Simulation summary

With ωB97M-V//ωB97X-D3(BJ), we obtain for gaseous GeCl(NMe2)2 (name: chlorobis(dimethylamido)germanium) (remark: not checked against measurements; spin-contaminated) a vertical ionization energy of 7.71 eV.
With ωB97M-V//ωB97X-D3(BJ), we obtain for gaseous GeH2(NMe2)2 (name: bis(dimethylamino)germane) (remark: not checked against measurements) a vertical ionization energy of 8.11 eV and an adiabatic ionization energy of 7.42 eV.
With ωB97M-V//ωB97X-D3(BJ), we obtain for gaseous GeH2(PH3) (name: dihydrido(phosphine)germanium) (remark: not checked against measurements) a vertical ionization energy of 8.28 eV, an adiabatic ionization energy of 7.62 eV, an adiabatic electron affinity (the anion is in loosely held pieces) of 0.41 eV and an anion vertical detachment energy (the anion is in loosely held pieces) of 1.10 eV.
With r²SCAN-D4//ωB97X-D3(BJ), we obtain for gaseous ZnMe(SH) (name: methyl(sulfanyl)zinc) (remark: not checked against measurements) a vertical ionization energy of 9.40 eV, an adiabatic ionization energy of 9.27 eV, an adiabatic electron affinity of 0.12 eV and an anion vertical detachment energy of 1.01 eV.
With r²SCAN-D4//ωB97X-D3(BJ), we obtain for gaseous FeF2(CO)2 (name: dicarbonyldifluoroiron) (remark: not checked against measurements) a vertical ionization energy of 9.24 eV and a vertical electron affinity of 1.24 eV.
With B2GP-PLYP-D3(BJ)//ωB97X-D3(BJ), we obtain for gaseous PCl2(NCO) (name: dichloro(isocyanato)phosphine) (remark: not checked against measurements) a vertical ionization energy of 10.12 eV, an adiabatic ionization energy of 9.44 eV, an adiabatic electron affinity of 1.45 eV and an anion vertical detachment energy of 3.64 eV.
Calculations on gaseous ReO3Br (name: bromotrioxorhenium) with PBE0-D3(BJ)//ωB97X-D3(BJ) (remark: not checked against measurements) yield a vertical ionization energy of 11.76 eV, an adiabatic ionization energy of 11.67 eV, a vertical electron affinity of 1.60 eV, an adiabatic electron affinity of 1.97 eV and an anion vertical detachment energy of 2.61 eV.
With r²SCAN-D4//ωB97X-D3(BJ), we obtain for gaseous TiCl3(NSi2H6) (name: trichloro(disilylamido)titanium) (remark: not checked against measurements) a vertical ionization energy of 9.77 eV, a vertical electron affinity of 1.50 eV, an adiabatic electron affinity of 2.18 eV and an anion vertical detachment energy of 2.56 eV.
With CCSD(T)//ωB97X-D3(BJ), we obtain for gaseous AlCl2Br (name: bromodichloroaluminium) a vertical ionization energy of 11.41 eV and an adiabatic ionization energy of 10.99 eV.
Calculations on gaseous Al(SiMe3)Cl (name: chloro(trimethylsilyl)aluminium) with CCSD(T)//ωB97X-D3(BJ) (remark: not checked against measurements) yield a vertical ionization energy of 6.97 eV, an adiabatic ionization energy (the cation is rearranged) of 6.00 eV, a vertical electron affinity of 1.16 eV, an adiabatic electron affinity of 1.62 eV and an anion vertical detachment energy of 1.96 eV.
Calculations on gaseous WF3(NH2) (name: amidotrifluorotungsten) with ωB97M-V//ωB97X-D3(BJ) (remark: not checked against measurements) yield a vertical ionization energy of 9.11 eV, an adiabatic ionization energy of 7.82 eV, a vertical electron affinity of 1.06 eV and an adiabatic electron affinity of 1.44 eV.
Calculations on gaseous RuO2Br2 (name: dibromodioxoruthenium) with B2GP-PLYP-D3(BJ)//ωB97X-D3(BJ) (remark: not checked against measurements; spin-contaminated) yield a vertical ionization energy of 10.83 eV and an adiabatic ionization energy of 10.57 eV.
Calculations on gaseous GeMe3F (name: fluorotrimethylgermane) with PBE0-D3(BJ)//ωB97X-D3(BJ) (remark: not checked against measurements) yield a vertical ionization energy of 10.38 eV and an adiabatic ionization energy of 9.49 eV.
Calculations on gaseous Nb(NtBu)(NEt2) (name: (tert-butylimido)(diethylamido)niobium) with ωB97M-V//ωB97X-D3(BJ) (remark: not checked against measurements; a ground state's spin is unsure) yield a vertical ionization energy of 6.12 eV and an adiabatic ionization energy (the cation is rearranged) of 5.33 eV.
With CCSD(T)//ωB97X-D3(BJ), we obtain for gaseous Ta(OH)4 (name: tetrahydroxotantalum) (remark: not checked against measurements) a vertical ionization energy of 6.81 eV, an adiabatic ionization energy of 5.19 eV, an adiabatic electron affinity of 0.93 eV and an anion vertical detachment energy of 1.46 eV.
With B2GP-PLYP-D3(BJ)//ωB97X-D3(BJ), we obtain for gaseous Mo(CO)2(CNMe) (name: dicarbonyl(methyl isocyanide)molybdenum) a vertical ionization energy of 7.24 eV.